1. ordered Hf0.8Ti0.2N (R-3m, rhombohedral), Vac_N^{×} center (site 2 of 3), 30 atoms per supercell, pure elements as reference: MACE-MPA-0 (machine-learned potential) defect formation energy 3.21 eV